(311)-oriented TiSi2-type titanium digermanide surface / r2SCAN+rVV10 / work function: 4.37 eV
monoclinic CuIrNd2 (space group P2_1/m) / DFT-r2SCAN / bulk elastic modulus: 80 GPa
cubic BiCs3O3 (space group P2_13) / r2SCAN+rVV10 / heat of formation: -1.54 eV/atom
(102)-oriented orthorhombic La3GeC surface (space group Pnma) / DFT-r2SCAN / work function: 2.86 eV
orthorhombic B2S3 (diboron trisulfide) (space group Ama2) / optB86b-vdW / heat of formation: -0.41 eV/atom [measured: B2S3 (phase not stated): formation enthalpy = -0.5228 eV/atom (298.15 K)]
(100)-oriented tetragonal Ga6PtRb surface (space group P4/mmm) / DFT-r2SCAN / work function: 3.83 eV
rhombohedral TiMn8Sr5Ba4O27 (space group R3m) / r2SCAN, with faces that a learned potential relaxed and DFT didn't / formation energy of a 5 nm nanoparticle from MLIP-relaxed slabs (no DFT relaxation): -2.574 eV/atom
monoclinic Al8AgY23O48 (space group Pm), gap: HSE06, wavelength: 589, thickness: 500 / r2SCAN with independent particles and HSE06's gap / polarization anisotropy of the absorption onset: 3.60 eV / abs. coeff. (589 nm): 0.00 per μm / theoretical maximum solar cell efficiency for a film 500 nm thick: 4.2 % / ε∞ (IPA): 3.59
orthorhombic W8Ta3N18 (space group Amm2) / DFT-PBEsol / magnetic moment per atom: 0.00 Bohr magnetons per atom
(001)-oriented tetragonal BiSnGa surface (space group I4mm) / RPBE / surface energy: 0.24 J m-2
monoclinic TiGa4InSc3ZnO15 (space group C2) / DFT-r2SCAN / atomic volume: 11.8 A^3/atom
orthorhombic MoTaS4 (space group Pbcm) / DFT-r2SCAN / calculated density: 5.72 g cm⁻³ / cohesion energy: 5.31 eV/atom / density of states at the Fermi energy: 0.43 per eV per atom